Within rSCAN, Bh CoPt in P-6m2 (at 4 GPa) is found to have a magnetic moment of 1.17 μB per atom. When CoPt (tetragonal, P4/mmm) at ambient pressure is measured, the saturation moment per atom is 1.18 μB.
Within DFT-LDA, FeCo2Ni3 in P2/m, no. 10 (+1.5% biaxial strain in the (001) plane, other dimensions held) is found to have a magnetic moment of 1.26 μB per atom.
BaSrNiO3 in Imm2, no. 44 (at 3 GPa) was studied in DFT (PBEsol), where its magnetic moment equals 0.02 μB per atom.
Within DFT (PBE), CoCu in P3m1 (-0.5% biaxial strain in the (0001) plane) is found to have a magnetic moment of 0.80 μB per atom.
HfVSe4 in P2/m (-1.5% biaxial strain in the (100) plane) was studied in DFT (PBEsol), where its magnetic moment equals 0.19 μB per atom.
Ti3Ag in Pm-3m, no. 221 (+2% biaxial strain in the (001) plane) was studied in DFT (PBEsol) (remark: doubtful: differences from other cells or methods may come from unequal k-meshes, smearings or other settings), where its magnetic moment equals 0.00 μB per atom.
Within DFT (PBEsol), FeCoB in Ima2, no. 46 (+3% biaxial strain in the (001) plane) is found to have a magnetic moment of 0.99 μB per atom.
Within r2SCAN+rVV10, CaBeTiPb2 in P4/nmm, no. 129 is found to have a magnetic moment of 0.36 μB per atom.